Simulation summary

Task: estimate the HSE06 hybrid DFT result for V9Sb7O32 (P-1).
Answer: magnitude of the largest V magnetic moment within atomic spheres 1.54 Bohr magnetons

Q: What does r2SCAN+rVV10 give for KAgAl2Cl8 (R-3)?
A: The electric field gradient (EFG) V$_{zz}$ at aluminum nuclei is -0.035 ×10²¹ V/m², the EFG asymmetry parameter η at the Al site is 0.00, the magnitude of the Al quadrupole coupling constant is 0.124 MHz and the highest nuclear quadrupole resonance frequency of aluminum is 0.037 MHz.

Task: estimate the r2SCAN+U result for LiCr(PO$_{4}$)(OH) (P-1, triclinic).
Answer: distance between the nearest hydrogen and oxygen atoms 0.98 Å, distance between the nearest phosphorus and oxygen atoms 1.53 Å, distance between the nearest chromium and oxygen atoms 1.95 Å and distance between the nearest lithium and oxygen atoms 1.97 Å

Task: estimate the r2SCAN meta-GGA result for Mg$_{3}$Zn$_{8}$Ga (R3m, rhombohedral).
Answer: CIELAB lightness 93, a* value 0.00, CIELAB yellow-blue coordinate b* -1 and C* (CIELAB color) 1

Task: estimate the r2SCAN+rVV10 result for C$_{6}$H$_{4}$N$_{8}$O$_{3}$ (C2/c, monoclinic).
Answer: average C Bader charge 0.82 e, average H Bader charge 0.50 e, average O Bader charge -0.35 e and average N Bader charge -0.74 e

Task: estimate the r2SCAN meta-GGA result for LaPd4CuSn2 (R-3m).
Answer: La 5d projected DOS at the Fermi level (states/eV per La atom) 0.87, La 4f projected DOS at the Fermi level (states/eV per La atom) 0.087, Pd 4d projected DOS at the Fermi level (states/eV per Pd atom) 0.26, Cu 3d projected DOS at the Fermi level (states/eV per Cu atom) 0.14, Sn 5s projected DOS at the Fermi level (states/eV per Sn atom) 0.059 and Sn 5p projected DOS at the Fermi level (states/eV per Sn atom) 0.61

Task: estimate the r2SCAN+rVV10 shifted to the HSE06 gap result for C$_{17}$H$_{15}$NO$_{5}$ (P-1, triclinic).
Answer: refractive index in the long-wavelength limit 1.76, ion-clamped dielectric constant 3.11, 589 nm refractive index 1.83, long-wavelength birefringence 0.346, birefringence at a wavelength of 589 nm 0.453 and Abbe number 13

Q: What does r2SCAN+U+rVV10 give for Cs$_{3}$SrCr$_{2}$Cl$_{9}$ (C2, monoclinic)?
A: The distance between the nearest chromium and chlorine atoms is 2.39 Å, the distance between the nearest strontium and chlorine atoms is 2.77 Å and the distance between the nearest cesium and chlorine atoms is 3.52 Å.